{"formula": "cubic aluminum fluoride", "case": "neutral F self-interstitial (F(i)), 32-atom host supercell, F-rich regime", "xc": "r2SCAN meta-GGA", "remark": "doubtful: it includes the strain energy of another functional's geometry", "E_f [eV]": 1.7}
{"formula": "(11-20)-oriented Li2Ag2Cl3Br surface", "sg": "R3m, no. 160", "case": "9.5 Å thick film", "xc": "revPBE+D3(BJ)", "EA [eV]": 3.5}
{"formula": "InGaAlN3", "sg": "Cm, no. 8", "case": "In-site Cd (Cd(In)) (site 2 of 2), site fraction 1/6", "xc": "LAK", "total spin magnetic moment of the cell [Bohr magnetons]": 1, "largest single-site spin moment (m_max) [Bohr magnetons]": 0.214}
{"formula": "(100)-oriented HfCoNiSi2 surface", "sg": "I-4m2, no. 119", "case": "7.4 Å thick film", "xc": "DFT (PBE)", "electronic density of states near the Fermi level (within about 0.2 eV) [states/eV per atom]": 0.755}
{"formula": "NaLiTa2O6", "sg": "R3, no. 146", "xc": "HSE06@PBE", "theoretical energy gap [eV]": 5.2}
{"formula": "Fe3Ni2", "sg": "C2/m, no. 12", "xc": "WC", "electronic density of states near the Fermi level (within about 0.2 eV) [states/eV per atom]": 0.830, "spin polarization near the Fermi level [%]": -58.29, "largest single-site spin moment (m_max) [Bohr magnetons]": 2.653, "observed": "Fe0.6Ni0.4 (alloy, Fm-3m): ordered moment = 2.44 μB (polycrystal, for Fe, 298 K, disordered, neutron scattering)"}
{"formula": "ScSnSbTe4", "sg": "R3m, no. 160", "case": "2D sheet, 1L", "xc": "HSEsol", "theoretical energy gap [eV]": 0.8}
{"formula": "Sc3AlInN5", "sg": "P2/m", "xc": "HSEsol", "remark": "doubtful: it includes the strain energy of another functional's geometry", "Sc3In2N5–Sc3Al2N5 mixing energy (R-3m endmembers as reference) [meV atom⁻¹]": 42.31}
{"formula": "GaAl3O6", "sg": "R3, no. 146", "case": "neutral missing Al atom (V(Al)) (site 1 of 3), 40 atoms per supercell", "xc": "r2SCAN meta-GGA", "mean radial displacement of the defect's first coordination shell (positive outward) [angstrom]": 0.174, "displacement d_max of the most displaced host atom [angstrom]": 0.372}
{"formula": "Sn3SiS8", "sg": "C2, no. 5", "xc": "r2SCAN meta-GGA", "remark": "doubtful: it includes the strain energy of another functional's geometry", "SnS2–SiS2 mixing energy (I-42d endmembers as reference) [meV atom⁻¹]": -5.888}
{"formula": "(100)-oriented Y2AlSi2 surface", "sg": "Immm, no. 71", "case": "8.2 Å thick film", "xc": "DFT (PBE)", "remark": "doubtful", "electronic density of states near the Fermi level (within about 0.2 eV) [states/eV per atom]": 0.741}
{"formula": "(11-20)-oriented In3P2As surface", "sg": "P3m1, no. 156", "case": "6.4 Å thick film", "xc": "r2SCAN meta-GGA", "VBM depth below vacuum [eV]": 5.3}
{"formula": "MoReS3Se", "sg": "P3m1, no. 156", "case": "neutral S-on-Se antisite (S(Se)), 24 atoms per supercell", "xc": "PBE+D3(BJ)", "remark": "doubtful: the cells may differ in a second way, such as a distortion that only some of them made, so their differences needn't come from the stated change", "electronic density of states near the Fermi level (within about 0.4 eV) [states/eV per atom]": 0.248}
{"formula": "ZrSiC2", "sg": "R3m", "case": "(11-20) surface, 5.0 Å film", "xc": "DFT (PBE)", "work function Φ [eV]": 3.6}
{"formula": "B2CSe", "sg": "R3m, no. 160", "case": "2D sheet, 4 layers thick", "xc": "r²SCAN+rVV10", "remark": "doubtful", "EA [eV]": 3.4}
{"formula": "ZrO2", "sg": "P42/nmc", "xc": "HSE03", "theoretical minimum vertical band gap [eV]": 5.529, "observed": "ZrO2 (tetragonal, P42/nmc): smallest direct gap = 5.87 eV (film, nanostructure, 5 nm layers in Al2O3 nanolaminate, Al2O3 absorption subtracted, optical transmission and reflection)"}
{"formula": "Nb4C3", "sg": "R-3m", "case": "Si substituting for C (site 2 of 2), 1 in 12", "xc": "r2SCAN meta-GGA", "electronic density of states near the Fermi level (within about 0.4 eV) [states/eV per atom]": 0.357}
{"formula": "Co3RuSi8", "sg": "Pm-3m, no. 221", "xc": "DFT-LDA", "volume per atom [Å³/atom]": 13}
{"formula": "reidite (zirconium silicate)", "sg": "I41/a, no. 88", "case": "(001)-oriented surface, 10.5 Å thick film", "xc": "MACE-MPA-0+D3(BJ) (machine-learned potential)", "surface formation energy [J m⁻²]": 1.2}
{"formula": "TiCrC2", "sg": "R-3m, no. 166", "xc": "r2SCAN meta-GGA", "electronic density of states near the Fermi level (within about 0.4 eV) [states/eV per atom]": 0.513}
{"formula": "C14 HfAl2", "xc": "DFT (PBE)", "lattice parameter a [angstrom]": 5.251, "unit cell dimension c [angstrom]": 8.719, "ρ [g cm⁻³]": 7.417, "mean nearest-neighbor separation [angstrom]": 2.755, "shortest interatomic distance [angstrom]": 2.563, "observed": "a = 5.244 Å (MgZn2 type (C14)), density = 7.532 g/cm³ (X-ray)"}
{"formula": "TiPdCdZn", "sg": "Pmm2, no. 25", "xc": "PET-MAD-S 1.6 (machine-learned potential)", "Voigt–Reuss–Hill shear modulus [GPa]": 26.27, "Young's modulus (Voigt–Reuss–Hill average) [GPa]": 72.99}
{"formula": "HfZr2AlC4", "sg": "Pmmm, no. 47", "case": "neutral Zr-on-Hf antisite (Zr(Hf)), vs. pure elements, 32 atoms/cell", "xc": "r2SCAN meta-GGA", "E_f [eV]": 0.2}
{"formula": "(10-10)-oriented wurtzite gallium phosphide surface", "case": "10.0 Å thick film", "xc": "DFT (PBE)", "VBM depth below vacuum [eV]": 5.2, "observed": "GaP (F-43m): ionisation energy = 6.01 eV"}